Si(111) with a monolayer of H (one on each outermost Si atom), etch step (*Si)GeF3 + H2O(g) → *SiH + GeF3(OH)(g) (H2O breaking the last Ge-Si back bond), simulation box with 1.15 nm² in-plane area by RPBE//r²SCAN+rVV10 (remark: r2SCAN+rVV10 missed its lab check on barriers) -> activation barrier relative to the adsorbed reactants 2.25 eV, energy of the transition state with respect to the infinitely separated reactants 2.36 eV, backward barrier from the surface-bound products 1.95 eV, overall E_a (max. rise from any state to a later one, incl. desorption) 2.36 eV
amorphous Si3N4 with surface densities of 4.3 NH2 and 4.3 NH per nm², reaction Si(nBu)(OH)3 → C4H11O3Si* + H* (by O-H scission, opening one of the surface's Si-N bonds; Si(nBu)(OH)3 = butyltrihydroxysilane), 1.16 nm² of surface per supercell by optB88-vdW//r²SCAN+rVV10 (remark: r2SCAN+rVV10 missed its lab check on barriers; crowded by its periodic images; its edge-sharing tetrahedra may be unusually reactive; one patch of a glass that a learned potential made; the slab has a lower form) -> activation energy from the adsorbed state 0.99 eV, energy of the transition state with respect to the separated reactants -0.55 eV
hydroxylated (101) face of α-cristobalite (SiO2) bearing 4.9 Q³ silanols per nm², etch step (*O)2HfF2 + HCl(g) → (*O)HfClF2···*OH (HCl adding across the Hf-O back bond; once the site has reacted with 1 HF; Hf in place of the reacting Si atom; the site also has a dative bond to *OH), simulation box with 1.63 nm² in-plane area by rev-vdW-DF2//r²SCAN+rVV10 (remark: r2SCAN+rVV10 missed its lab check on barriers) -> activation barrier relative to the adsorbed reactants 0.19 eV, energy of the transition state with respect to the infinitely separated reactants -0.19 eV, reverse activation energy 0.26 eV, overall activation barrier ΔE‡ (largest uphill difference between any state and a subsequent one) 0.19 eV
Si0.5Ge0.5(100)-(2×1), with one H on each dimer atom, reaction Si-H* + Zr(NMe2)4 → Si-Zr(NMe2)3* + HNMe2 (ligand exchange on a hydrogen-ended surface), 1.22 nm² cell by HSE06-D3(BJ)//r²SCAN+rVV10 (remark: not checked against measurements; a lower path may exist; one random arrangement of the alloy) -> activation barrier relative to the adsorbed state 0.49 eV, E_TS − E(separated reactants) -0.34 eV, backward barrier from the adsorbed products 0.49 eV, effective energy barrier including the desorption step (largest climb from any state to any later state) 0.49 eV